DFT results

PBE+U run on Ge1 Mg2 O6 Ti1 in R3, under biaxial strain of -1.6% in the (10-10) plane (remark: doubtful) finished: harmonic average of the effective mass of holes over crystal directions = 1.769 mₑ
WC run on KBiTi2O6 in P4/mmm, at 2.5 GPa finished: calculated electronic band gap = 1.8 eV [experiment: K0.5Bi0.5TiO3 (alloy, P4mm) at ambient pressure: optical gap 3.01 eV (ceramic, direct-gap Tauc plot, UV-visible Tauc plot)]
PBE run on Cu5 La2 Ni5 in Amm2 finished: unit cell dimension a = 8.125 Å, length of lattice vector b = 5.083 Å, unit-cell edge length c = 8.752 Å, crystal density = 8.168 g/cm3, mean nearest-neighbor separation = 2.552 Å, minimum distance from Ni to its nearest neighbors = 2.452 Å
PBE run on wurtzite ZnSe finished: energy difference ΔE with respect to the zincblende phase = 4.70 meV/atom
r²SCAN run on Al1 Hf1 N3 Zr3 in P-6m2 finished: density of electronic states g(E) within roughly 0.4 eV on either side of the Fermi level = 0.246 states/eV per atom
r²SCAN run on Al1 Mg1 Sc2 in Fm-3m finished: average volume per atom = 21 Å^3/atom
PBEsol run on Mg1 Pd2 Sn2 in P4/nmm finished: crystal density = 7.721 g/cm3, mean nearest-neighbor separation = 2.731 Å, unit cell dimension a = 4.035 Å, unit-cell edge length c = 12.54 Å, average distance from the Mg site to its 16 nearest neighbors = 3.444 Å
PBE0 run on ScCuOS in Pmm2 finished: calculated electronic band gap = 2.0 eV
revPBE run on Al1 Bi2 Ga3 P2 in Amm2 finished: E_form = -0.1 eV atom⁻¹
revPBE run on Te8 W1 Zr1 in P422 finished: density of electronic states g(E) within roughly 0.2 eV on either side of the Fermi level = 0.273 states/eV per atom
PBE run on Co1 Fe1 Mn2 in F-43m finished: E_form = 0.1 eV atom⁻¹
r²SCAN run on Ge1 Mo1 Si1 Zr1 in Pmmm, pressurized to 3 GPa finished: average volume per atom = 16 Å^3/atom